Calculated properties

With TPSS, we obtain for FeCo2PtN [P4/mmm, #123] ((001) in-plane biaxial strain of +2%, no out-of-plane cell relaxation) a D(E) averaged from about 0.2 eV below to about 0.2 eV above EF of 0.669 states/eV per atom, a spin polarization ratio near the Fermi energy of -68.87 % and a maximum local spin moment of 2.599 μB.
With LAK, we obtain for KScRu2O6 [P4/mmm] a D(E) averaged from about 0.2 eV below to about 0.2 eV above EF of 0.498 states/eV per atom.
With BEEF-vdW, we obtain for Fe2Pt2PdNi2 [C2/m, #12] (uniaxially strained by +1% along [001]) a D(E) averaged from about 0.2 eV below to about 0.2 eV above EF of 0.847 states/eV per atom, a spin polarization ratio near the Fermi energy of -60.89 % and a maximum local spin moment of 2.881 μB.
With r2SCAN meta-GGA, we obtain for L12 TiPd3 [Pm-3m] (-3% biaxial strain in the (111) plane, other dimensions held) a D(E) averaged from about 0.2 eV below to about 0.2 eV above EF of 0.429 states/eV per atom, a mean magnitude of the group velocity on the Fermi surface of 2.499 10⁵ m/s, a strain energy per atom of 45.26 meV per atom and an average in-plane stress (tensile positive) of -17.53 GPa.
With v2-sregTM, we obtain for Hf2NbSb [Ama2, #40] a D(E) averaged from about 0.2 eV below to about 0.2 eV above EF of 1.151 states/eV per atom.
Calculations on TaCoPd6 [P-6m2] (on the lattice of TaNbPd6) with r2SCAN meta-GGA (remark: doubtful: the run may have ended in a false, metastable or unconverged electronic or spin state) yield a D(E) averaged from about 0.2 eV below to about 0.2 eV above EF of 0.562 states/eV per atom and a spin polarization ratio near the Fermi energy of -38.66 %.
Calculations on Mn2Al3Ga3 [Cmm2] with HSE06 hybrid DFT yield a D(E) averaged from about 0.2 eV below to about 0.2 eV above EF of 0.333 states/eV per atom, a spin polarization ratio near the Fermi energy of -14.54 % and a maximum local spin moment of 3.611 μB.
With vdW-DF-cx, we obtain for NbPt [Pmma, #51] a D(E) averaged from about 0.2 eV below to about 0.2 eV above EF of 0.835 states/eV per atom and a mean magnitude of the group velocity on the Fermi surface of 4.239 10⁵ m/s.
Calculations on CoGaGe [P4/nmm, #129] ((001) in-plane biaxial strain of +2.4%, no out-of-plane cell relaxation) with DFT (PBEsol) yield a D(E) averaged from about 0.2 eV below to about 0.2 eV above EF of 0.419 states/eV per atom, a spin polarization ratio near the Fermi energy of 12.68 %, a maximum local spin moment of 0.570 μB, a MAE per atom (> 0 for easy axis) of 0.027 meV per atom, a magnetocrystalline anisotropy energy per unit volume (positive values favor an easy axis) of 0.295 MJ/m³ and an orbital moment of the most magnetic element of 0.032 μB.
Calculations on Cu2HgPbSe2Te2 [C2, #5] (uniaxially strained by -3% along [001]) with r2SCAN meta-GGA yield a D(E) averaged from about 0.2 eV below to about 0.2 eV above EF of 0.250 states/eV per atom, a strain energy per atom of 2.331 meV per atom and a σ_uniaxial (tensile > 0) of -0.837 GPa.
With HSE06+D3(BJ), we obtain for Ge3SSe3Te2 [P3m1] a D(E) averaged from about 0.2 eV below to about 0.2 eV above EF of 0.340 states/eV per atom.
With WC, we obtain for TaHf2Cr4Mo [Pmmm] (on the lattice of TaNb2Cr4Mo) a D(E) averaged from about 0.2 eV below to about 0.2 eV above EF of 1.127 states/eV per atom.
With BLYP, we obtain for Pd3AuSn6 [R-3m] a D(E) averaged from about 0.2 eV below to about 0.2 eV above EF of 0.334 states/eV per atom.
With r2SCAN meta-GGA, we obtain for Nb2GaC MAX phase [P63/mmc] (+1% uniaxial strain along [0001]) a D(E) averaged from about 0.2 eV below to about 0.2 eV above EF of 0.413 states/eV per atom, a strain energy per atom of 0.845 meV per atom and a σ_uniaxial (tensile > 0) of 2.006 GPa.
With MS1, we obtain for ZrTaNb [P3m1, #156] a D(E) averaged from about 0.2 eV below to about 0.2 eV above EF of 1.318 states/eV per atom and a mean magnitude of the group velocity on the Fermi surface of 2.948 10⁵ m/s.
Calculations on Y3CoC4 [C2/m, #12] with r2SCAN meta-GGA yield a D(E) averaged from about 0.2 eV below to about 0.2 eV above EF of 0.259 states/eV per atom, a Hill shear modulus of 37.34 GPa, an E_VRH of 101.6 GPa, a Voigt-Reuss-Hill Poisson ratio ν_VRH of 0.360, an isotropic aggregate VP of 5.639 km s⁻¹ and an aggregate shear-wave velocity VS of 2.637 km s⁻¹.
With DFT (PBEsol), we obtain for Ge4Si3C [R3m, #160] (ε_biax = -3% in the (11-20) plane) a D(E) averaged from about 0.2 eV below to about 0.2 eV above EF of 0.080 states/eV per atom, a strain energy per atom of 21.98 meV per atom and an average in-plane stress (tensile positive) of -6.285 GPa.
With DFT-LDA, we obtain for La3NiAl3Ge2 [P-62m] a D(E) averaged from about 0.2 eV below to about 0.2 eV above EF of 0.549 states/eV per atom.
With r2SCAN meta-GGA, we obtain for PtLi8 [I4/mmm, #139] (ε_biax = -1.2% in the (001) plane) a D(E) averaged from about 0.2 eV below to about 0.2 eV above EF of 0.370 states/eV per atom.
With r2SCAN+D3(BJ)-ATM, we obtain for TiPd5Si [P4/mmm] a D(E) averaged from about 0.2 eV below to about 0.2 eV above EF of 0.424 states/eV per atom.
With DFT (PBEsol), we obtain for C15 CaPt2 [Fd-3m, #227] a D(E) averaged from about 0.2 eV below to about 0.2 eV above EF of 0.719 states/eV per atom.
Calculations on In6Te2S [C2/m, #12] with MS0 yield a D(E) averaged from about 0.2 eV below to about 0.2 eV above EF of 0.287 states/eV per atom.
Calculations on Ta4B3P [R-3m, #166] with r2SCAN+SOC yield a D(E) averaged from about 0.2 eV below to about 0.2 eV above EF of 0.208 states/eV per atom.
With rVV10, we obtain for NbPt2Se5Te [P3m1, #156] a D(E) averaged from about 0.2 eV below to about 0.2 eV above EF of 0.381 states/eV per atom.
Calculations on GeBi2Se2Te2 [R-3m, #166] with HSE12s yield a D(E) averaged from about 0.2 eV below to about 0.2 eV above EF of 0.400 states/eV per atom.
Calculations on Cd4SSe2Te [P4/mmm] (at 4.5 GPa) with LAK yield a D(E) averaged from about 0.2 eV below to about 0.2 eV above EF of 0.068 states/eV per atom.
With r2SCAN+rVV10, we obtain for Al3Te2Se2 [C2/m, #12] a D(E) averaged from about 0.2 eV below to about 0.2 eV above EF of 0.210 states/eV per atom.
With r2SCAN meta-GGA, we obtain for YTi2Ir2 [I4/mmm] a D(E) averaged from about 0.2 eV below to about 0.2 eV above EF of 0.918 states/eV per atom.
With HSE06 hybrid DFT, we obtain for YSc2SiC [P4/mmm] a D(E) averaged from about 0.2 eV below to about 0.2 eV above EF of 0.399 states/eV per atom, a Hill shear modulus of 85.88 GPa, an E_VRH of 202.8 GPa, an elastic tensor component C11 of 252.4 GPa, an elastic tensor component C12 of 45.19 GPa and an elastic tensor component C13 of 31.23 GPa.
With OFR2, we obtain for NbCo3NiAg [R3m, #160] (at 6 gigapascals) a D(E) averaged from about 0.2 eV below to about 0.2 eV above EF of 0.895 states/eV per atom, a spin polarization ratio near the Fermi energy of -39.32 % and a maximum local spin moment of 1.123 μB.
Calculations on CaY2GaO [P4/mmm, #123] with r2SCAN-L yield a D(E) averaged from about 0.2 eV below to about 0.2 eV above EF of 0.405 states/eV per atom.
Calculations on AuNiP [P4/nmm, #129] (using the RhNiP cell parameters) with TM yield a D(E) averaged from about 0.2 eV below to about 0.2 eV above EF of 0.566 states/eV per atom.